Simulation summary

With rev-vdW-DF2, we obtain for the reaction chd* → cyclo[CH2CHCHCHCHCH]* + H* on Si-terminated Mo3Si(110) (chd: 1,3-cyclohexadiene) (remark: this method missed its lab check) an activation barrier from the adsorbed reactant of 0.73 eV and an energy of the transition state relative to the gas-phase reactant of -0.70 eV.

With r2SCAN+rVV10, we obtain for an NbOI2-type monolayer of NbOBr2 (at +4% strain along the metal-oxygen chain axis with the other axis held, uniform polarization reversal at fixed lattice, s is the path length over all atoms) (remark: not checked against measurements) a polar displacement of the metals along the metal-oxygen chain axis at s = 0.11 Å of 0.22 Å, a polar displacement of the metals along the metal-oxygen chain axis at s = 0.18 Å of 0.18 Å, a polar displacement of the metals along the metal-oxygen chain axis at s = 0.27 Å of 0.12 Å, a polar displacement of the metals along the metal-oxygen chain axis at s = 0.41 Å of 0.02 Å and a polar displacement of the metals along the metal-oxygen chain axis at s = 0.51 Å of 0.00 Å.

With scalar-relativistic r2SCAN, we obtain for a neutral Ne atom interacting with a neutral S atom in vacuum (lowest-energy electronic state found) an energy of the next electron configuration found above the lowest (0.15 Å apart) of 0.47 eV, an energy of the next electron configuration found above the lowest (0.2 Å apart) of 0.01 eV, an energy of the next electron configuration found above the lowest (0.25 Å apart) of 0.21 eV, an energy of the next electron configuration found above the lowest (0.3 Å apart) of 0.17 eV, an energy of the next electron configuration found above the lowest (0.35 Å apart) of 0.17 eV and an energy of the next electron configuration found above the lowest (0.4 Å apart) of 0.67 eV.

Calculations on PH₃* dissociation to PH₂* + H* on Si-terminated IrSi(011) (cell axes ordered b < a < c) with optB88-vdW//rev-vdW-DF2 (remark: the same calculation in rev-vdW-DF2 missed its lab check; the saddle has no imaginary mode on a rigid slab) yield an activation barrier from the adsorbed reactant of 0.33 eV and an energy of the transition state relative to the gas-phase reactant of -0.86 eV.

Calculations on the rock-salt phase of MgO ((001) film at 0% biaxial strain, space group Fm-3m, pseudocubic axes a ≤ b) with LDA (remark: not checked against measurements) yield a lattice constant a of 4.162 Å, a lattice constant b of 4.162 Å, a lattice constant c of 4.162 Å and a volume per formula unit of 18.02 Å³.

Calculations on an interstitial N atom in α-Al₂O₃ (q = +1, S = 1, approximate C1 symmetry) with DD-PBE0 on HSE06 geometries (remark: such values missed their lab check; a lower, rearranged state exists; the ground state is unsure; not corrected for spin contamination) yield a zero-field splitting D (spin-spin part only) of 35345 MHz and a size of the zero-field splitting E (spin-spin part only) of 192 MHz.

Calculations on Ca-doped rutile TiO₂ with 1 Ca replacing Ti and 1 O vacancy per 12 formula units (lowest-energy config. found, stress = 0, SG Pm, ideal rutile axes a ≤ b) with LDA (remark: not checked against measurements; the rutile cell is partly reconstructed; the rutile cell can't hold a distortion that may lower it; functionals disagree on whether it's polar; the cell is polar, so this may be a frozen ferroelectric's response; undoped rutile TiO2 comes out much too soft; includes local shifts around the defects) yield an ionic polarization from formal charges of 16.6 μC/cm².

Calculations on the aqueous half-reaction [VF4(H2O)2]⁻ + e⁻ ⇌ [VF4(H2O)2]²⁻ with PBE0-D3(BJ)/SMD//B3LYP-D4 with no outer waters and a literature proton hydration energy (remark: the same calculation in ωB97M-V/SMD missed its lab check; the method's mean absolute error on like measurements is 0.38 V) yield a standard reduction potential vs SHE of -2.00 V.